DFT results

According to DFT-r2SCAN, Ag4Ca4Sr3 [Immm] has a reflectance (450 nm) of 60 %, a reflectance (550 nm) of 70 %, a reflectance (633 nm) of 76 % and a reflectance (650 nm) of 77 %.

At the r²SCAN+rVV10 level, Na3PTe4 [I-43m] shows a reflectance (450 nm) of 32 %, a reflectance (550 nm) of 30 %, a reflectance (633 nm) of 29 % and a reflectance (650 nm) of 29 %.

According to DFT-r2SCAN, In2Cu2Mg [Pmmn] has a reflectance (450 nm) of 68 %, a reflectance (550 nm) of 60 %, a reflectance (633 nm) of 60 % and a reflectance (650 nm) of 61 %.

At the DFT-r2SCAN level, CuIn8 [I4/mmm] shows a reflectance (450 nm) of 89 %, a reflectance (550 nm) of 90 %, a reflectance (633 nm) of 90 % and a reflectance (650 nm) of 90 %.

According to DFT-r2SCAN, PtRh2Y4 [R-3m] has a reflectance (450 nm) of 40 %, a reflectance (550 nm) of 55 %, a reflectance (633 nm) of 56 % and a reflectance (650 nm) of 55 %.

According to DFT-r2SCAN, GaCuNiCo [F-43m] has a reflectance (450 nm) of 49 %, a reflectance (550 nm) of 61 %, a reflectance (633 nm) of 66 % and a reflectance (650 nm) of 67 %.

According to DFT-r2SCAN, Al4CuRh2 [P4/mmm] has a reflectance (450 nm) of 32 %, a reflectance (550 nm) of 52 %, a reflectance (633 nm) of 79 % and a reflectance (650 nm) of 82 %.

According to DFT-r2SCAN, RhNb2Hf2 [I4/mmm] has a reflectance (450 nm) of 57 %, a reflectance (550 nm) of 56 %, a reflectance (633 nm) of 56 % and a reflectance (650 nm) of 57 %.

At the DFT-r2SCAN level, HgY [Pm-3m] shows a reflectance (450 nm) of 53 %, a reflectance (550 nm) of 49 %, a reflectance (633 nm) of 48 % and a reflectance (650 nm) of 48 %.

At the DFT-r2SCAN level, ordered Sr2Ga0.5Al0.5 [P4/mmm] shows a reflectance (450 nm) of 42 %, a reflectance (550 nm) of 56 %, a reflectance (633 nm) of 64 % and a reflectance (650 nm) of 65 %.

According to DFT-r2SCAN, Zn6Au6Sr [Immm] has a reflectance (450 nm) of 73 %, a reflectance (550 nm) of 71 %, a reflectance (633 nm) of 76 % and a reflectance (650 nm) of 77 %.

At the DFT-r2SCAN level, GaTi5 [P-62m] shows a reflectance (450 nm) of 57 %, a reflectance (550 nm) of 55 %, a reflectance (633 nm) of 59 % and a reflectance (650 nm) of 60 %.

At the DFT-r2SCAN level, NiRuP6 [C2/m] shows a reflectance (450 nm) of 48 %, a reflectance (550 nm) of 46 %, a reflectance (633 nm) of 46 % and a reflectance (650 nm) of 46 %.

According to DFT-r2SCAN, Al2Rh3Mg [P-3m1] has a reflectance (450 nm) of 51 %, a reflectance (550 nm) of 52 %, a reflectance (633 nm) of 55 % and a reflectance (650 nm) of 55 %.

According to r²SCAN+rVV10, ZrCuTlTeS2 [Cmcm] has a reflectance (450 nm) of 36 %, a reflectance (550 nm) of 38 %, a reflectance (633 nm) of 39 % and a reflectance (650 nm) of 39 %.

At the DFT-r2SCAN level, RhCo4Fe3 [P4/mmm] shows a reflectance (450 nm) of 53 %, a reflectance (550 nm) of 56 %, a reflectance (633 nm) of 59 % and a reflectance (650 nm) of 59 %.